DFT results

MACE-MPA-0 (machine-learned potential) run on Bi2RuAlO6 [R-3] finished: compression modulus = 113 GPa
PBE run on Cu3Au-type Pt3Zn, +3% axial strain along [001] at fixed cross-section (remark: doubtful) finished: mean Fermi velocity ⟨v_F⟩ = 3.927 10⁵ m/s